When Ho2S3 (monoclinic, P21/m) is measured, the band gap is 2.58 eV. With HSE06, we obtain for hexagonal holmium(III) sulfide (Ho₂S₃) (P6₃22, no. 182) (remark: 4f levels left out) a calculated minimum direct energy gap of 2.17 eV. Calculations on orthorhombic Mg₅Ag (Pmmn, no. 59) with r²SCAN yield an enthalpy of formation of -0.06 eV atom⁻¹.